| compound | symmetry | system | lab value | theory | remark | result |
|---|---|---|---|---|---|---|
| Sc$_2$AlN$_3$ | No. 164 | Si$_{Al}$ center, 1 out of 4 | - | PBE | doubtful: it includes the strain energy of another functional's geometry | substitution energy 1.7 eV |
| (0001) hexagonal Na$_3$Sb surface | No. 194 | 9.5 Å thick layer | Na3Sb (hexagonal, P63/mmc): electron affinity 2.5 eV (n-type) | PBEsol | - | electron affinity 2.2 eV |